{"compound": "CuPdSn8", "space_group": "C222", "method": "PET-OMat-S (machine-learned potential)", "mean atomic volume [Å³/atom]": 25.0}